{"compound": "Ni(OH)⁻ + Cl dissociation channel of electron attachment to an isolated NiCl(OH) molecule", "method": "r2SCAN-D4//ωB97X-D3(BJ)", "remark": "not checked against measurements; a ground state's spin is unsure", "thermodynamic threshold (T = 0 K) [eV]": 3.30}